Formula  Symmetry  Case  Functional  Remark  Result
K2Na(NH2)3  P42/m  (100) surface, ending in half a plane of K over Na, from the bulk band edges  HSE06  -  ionization energy 3.9 eV
Co2FeAl  #225  dilute P impurity  r2SCAN  it replaces Al; with a chemical potential of -1.12 eV for the replaced atom  enthalpy of dissolution of the solute from its elemental form -1.30 eV
La2O2(O2)  #12  Cl_O center, Wyckoff position 4i (0.43, 0, 0.57)  HSE06  -  transition level (-/+) above E_v 1.86 eV; transition level (-/+) below E_c 3.42 eV
ordered Mg0.75Zn0.25O  #221  V_O center, 3d position, fractional coordinates 0.5, 0, 0  HSE06  further charges may be stable  double donor level (+/2+) above E_v 1.89 eV; double donor level (+/2+) below E_c 2.31 eV; donor level (0/+) above E_v 2.43 eV; donor level (0/+) below E_c 1.77 eV
Y2MoO3(SeO3)3  P-1  V on Mo's site  HSE06  -  acceptor level (-/0) above E_v 1.02 eV; acceptor level (-/0) below E_c 3.16 eV
Hf2Ta2C3(20-1) surface  #12  Hf-terminated, with C beneath  r2SCAN  -  mean in-plane tensile surface stress -1.2 N/m
ordered LiTa0.75Nb0.25O3  #146  Ti_Nb center  r2SCAN with HSE06 band edges  -  triple donor level (2+/3+) above E_v 1.09 eV; triple donor level (2+/3+) below E_c 4.09 eV
Ti3Al0.75Ge0.25C2  P63/mmc  random alloy  r2SCAN  -  ΔH_mix -3.6 meV per atom; regular-solution coefficient of the mixing energy -0.115 eV per shared site; mass density 4.54 g/cm3; unit-cell volume increase over the Vegard value -0.1 %